Computed values

PBE+U gives cubic NiMnAc2O6 in #225 a theoretical density of 8.86 g/cm³.

r2SCAN predicts that rhombohedral NaY2CuSe4 in #160 has a theoretical density of 4.96 g/cm³, an energy above the convex hull of competing phases of 15 meV per atom and an energy of cohesion of 4.62 eV per atom.

r2SCAN gives LiCo3O4 in Pmn21 a theoretical density of 4.68 g/cm³, an energy above the convex hull of competing phases of 109 meV per atom, an energy of cohesion of 4.75 eV per atom and a Fermi-level density of states of 0.55 per eV per atom.

PBE predicts that orthorhombic NbMoB3 in #63 has a theoretical density of 7.55 g/cm³, an energy above the convex hull of competing phases of -8 meV per atom, an energy of cohesion of 7.06 eV per atom and a Fermi-level density of states of 0.35 per eV per atom.

r2SCAN+U predicts that monoclinic MgFe3O2(PO4)2 in #11 has a theoretical density of 3.88 g/cm³ and an energy above the convex hull of competing phases of 10 meV per atom.

r2SCAN+rVV10 gives cubic Sr3SbBr3 in #221 a theoretical density of 3.98 g/cm³, an energy above the convex hull of competing phases of 17 meV per atom and an energy of cohesion of 3.89 eV per atom.

r2SCAN gives hexagonal Th3MgRh2Pb3 in #186 (NSP calculation) a theoretical density of 10.71 g/cm³, an energy of cohesion of 4.92 eV per atom and a Fermi-level density of states of 0.06 per eV per atom.

r2SCAN+rVV10 predicts that orthorhombic Na2CoO3 in #36 has a theoretical density of 3.07 g/cm³ and an energy of cohesion of 4.10 eV per atom.